{"compound": "NiCo₃Si₈", "space_group": "#221", "method": "rSCAN", "average DOS within approximately ±0.4 eV of the Fermi level [states/eV per atom]": 0.247}
{"compound": "zinc-blende GaN", "space_group": "F-43m", "system": "(110) surface, 7.9 Å film", "method": "LDA", "ionization potential (IP) [eV]": 6.02, "experimental value": "GaN (P63mc): ionisation energy 7.5 eV (p-type; sum of electron affinity and band gap)"}
{"compound": "magnesium oxide", "method": "CHGNet 0.3.0 (machine-learned potential)", "incompressibility [GPa]": 127, "experimental value": "bulk modulus 163 GPa (periclase)"}
{"compound": "Al₂InBP₄", "space_group": "#156", "method": "r²SCAN", "E_f [eV/atom]": -0.30}
{"compound": "(11-20)-oriented AuPd surface", "space_group": "#166", "system": "9.9 Å film", "method": "GGA-PBEsol", "average nearest-neighbour interatomic distance [Å]": 2.740, "distance between the top and bottom atomic planes of the slab [Å]": 8.389, "smallest interatomic separation [Å]": 2.697}
{"compound": "ScAu2", "system": "(001) film, about 13 Å thick, with Ag for the outermost Au", "method": "GGA-PBE", "remark": "doubtful", "average DOS within approximately ±0.2 eV of the Fermi level [states/eV per atom]": 0.579}
{"compound": "ZnMgO₂", "space_group": "#166", "system": "Ag_{Zn} defect, 1 in 7", "method": "LDA", "lattice parameter a [Å]": 2.995, "c [Å]": 14.55, "mean distance between the dopant and its 6 nearest neighbours [Å]": 2.232, "ΔV_atom/V_atom [%]": 2.199}
{"compound": "(11-20)-oriented InAlSbBi surface", "space_group": "#160", "system": "6.9 Å film", "method": "PET-OMat-S (machine-learned potential)", "surface formation energy [J/m²]": 0.37}
{"compound": "(100)-oriented Pt₂GeSi surface", "space_group": "#31", "system": "5.5 Å film", "method": "GGA-PBE", "average nearest-neighbour interatomic distance [Å]": 2.428, "distance between the top and bottom atomic planes of the slab [Å]": 3.833, "smallest interatomic separation [Å]": 2.387}
{"compound": "Hf₆O", "space_group": "#163", "method": "LDA", "average DOS within approximately ±0.4 eV of the Fermi level [states/eV per atom]": 0.633}
{"compound": "(11-20)-oriented GaInPAs surface", "space_group": "#160", "system": "4.1 Å film", "method": "revPBE+D3(BJ)", "ionization potential (IP) [eV]": 5.28}
{"compound": "Zn₈S₇Se", "space_group": "#156", "method": "PBEsol+D3(BJ)", "calculated width of the largest electronic gap close to EF [eV]": 1.822, "calculated E_LUMO − E_HOMO [eV]": 1.822}
{"compound": "Pb₅Se₄Te", "space_group": "#12", "system": "neutral V_{Se} defect (site 1 of 2), 30-atom cell, from the pure elements", "method": "LDA", "E_form [eV]": 2.24}
{"compound": "In₆Sb₂AsP₃", "space_group": "#157", "method": "SevenNet-0 (machine-learned potential)", "Hill-averaged shear modulus GH [GPa]": 14.06, "Young's modulus (Voigt–Reuss–Hill average) [GPa]": 37.83, "Γ-point frequency of the computational cell's topmost phonon branch [cm⁻¹]": 287.5, "mixing energy relative to In₂AsP and In₂SbP in the P3m1 structure [meV per atom]": 1.755, "VRH Poisson's ratio": 0.345, "HV (empirical estimate) [GPa]": 2.124}
{"compound": "MoSeTe", "space_group": "#160", "system": "nanosheet, 3 layers", "method": "LDA", "remark": "doubtful", "electron affinity χ [eV]": 5.42}
{"compound": "InAlCdO₄", "space_group": "#74", "method": "revTPSS", "calculated band gap Eg [eV]": 1.37}
{"compound": "Ti2NbN3", "space_group": "Immm", "system": "(001) surface, 18.3 Å film", "method": "GGA-PBE", "average DOS within approximately ±0.2 eV of the Fermi level [states/eV per atom]": 0.445}
{"compound": "ZnMg₂O₃", "space_group": "#10", "system": "Li_{Zn} defect, 1 in 8", "method": "r²SCAN", "net spin magnetization integrated over the cell [Bohr magnetons]": 1, "maximum atom-resolved spin moment [Bohr magnetons]": 0.085}
{"compound": "AlGa3P4", "space_group": "P-43m", "method": "r2SCAN+D3(BJ)", "calculated band gap Eg [eV]": 1.91}
{"compound": "Sc2InN3", "space_group": "P-3m1", "system": "neutral N vacancy (site 4 of 4), 36-atom cell, from the pure elements", "method": "GGA-PBE", "E_form [eV]": 1.20}
{"compound": "(010)-oriented Al₂AsSb surface", "space_group": "#8", "system": "5.3 Å film", "method": "GGA-PBEsol", "average nearest-neighbour interatomic distance [Å]": 2.678, "distance between the top and bottom atomic planes of the slab [Å]": 3.673, "smallest interatomic separation [Å]": 2.624}
{"compound": "(110)-oriented CoRuSi₂ surface", "space_group": "#123", "system": "8.2 Å film", "method": "GGA-PBE", "average nearest-neighbour interatomic distance [Å]": 2.379, "distance between the top and bottom atomic planes of the slab [Å]": 6.239, "smallest interatomic separation [Å]": 2.273}
{"compound": "(100)-oriented zirconium silicate surface", "space_group": "#119", "system": "9.3 Å film", "method": "GGA-PBEsol", "average nearest-neighbour interatomic distance [Å]": 1.812, "distance between the top and bottom atomic planes of the slab [Å]": 8.255, "smallest interatomic separation [Å]": 1.642}
{"compound": "Li3LaCSe", "space_group": "P3m1", "system": "(11-20) surface, 4.0 Å film", "method": "SevenNet-0 (machine-learned potential)", "surface formation energy [J/m²]": 0.38}